Calculated properties

Task: estimate the HSE06 hybrid DFT result for amorphous In–Zn mixed oxide, In:Zn = 1:2 in at.% (remark: a learned potential made the glass; not checked against measurements).
Answer: mean electron effective mass, m$_e$* 0.230 m0

Task: estimate the HSE06 hybrid DFT result for amorphous In–Y mixed oxide, In:Y = 5:1 in at.% (remark: a learned potential made the glass; not checked against measurements).
Answer: mean electron effective mass, m$_e$* 0.262 m0